{"compound": "Ba3Al2F12", "space_group": "Pnnm", "method": "DFT (r2SCAN)", "average second-order on-site IFC of Ba atoms [N/m]": 97, "average second-order on-site IFC of Al atoms [N/m]": 412, "average second-order on-site IFC of F atoms [N/m]": 126}
{"compound": "MgPtTeO6", "space_group": "P4_2nm", "method": "DFT (r2SCAN)", "average second-order on-site IFC of Mg atoms [N/m]": 203, "average second-order on-site IFC of Pt atoms [N/m]": 673, "average second-order on-site IFC of Te atoms [N/m]": 651, "average second-order on-site IFC of O atoms [N/m]": 265}
{"compound": "Sc3Co2Si3", "space_group": "Cmcm", "method": "DFT (r2SCAN)", "average second-order on-site IFC of Sc atoms [N/m]": 127, "average second-order on-site IFC of Co atoms [N/m]": 153, "average second-order on-site IFC of Si atoms [N/m]": 175}
{"compound": "Ba4CaMn2MoO12", "space_group": "R3m", "method": "r2SCAN+U", "average second-order on-site IFC of Ba atoms [N/m]": 80, "average second-order on-site IFC of Ca atoms [N/m]": 201, "average second-order on-site IFC of Mn atoms [N/m]": 474, "average second-order on-site IFC of Mo atoms [N/m]": 632, "average second-order on-site IFC of O atoms [N/m]": 188}
{"compound": "Ag3BiTe3", "space_group": "R-3", "method": "r2SCAN+rVV10", "average second-order on-site IFC of Ag atoms [N/m]": 43, "average second-order on-site IFC of Bi atoms [N/m]": 63, "average second-order on-site IFC of Te atoms [N/m]": 77}
{"compound": "β-sodium disulfide", "space_group": "P6_3/mmc", "method": "DFT (r2SCAN)", "average second-order on-site IFC of Na atoms [N/m]": 39, "average second-order on-site IFC of S atoms [N/m]": 100}
{"compound": "HgAsO3", "space_group": "P-31m", "method": "DFT (r2SCAN)", "average second-order on-site IFC of Hg atoms [N/m]": 104, "average second-order on-site IFC of As atoms [N/m]": 573, "average second-order on-site IFC of O atoms [N/m]": 271}
{"compound": "PbAs2O6", "space_group": "P-31m", "method": "DFT (r2SCAN)", "average second-order on-site IFC of Pb atoms [N/m]": 77, "average second-order on-site IFC of As atoms [N/m]": 569, "average second-order on-site IFC of O atoms [N/m]": 262}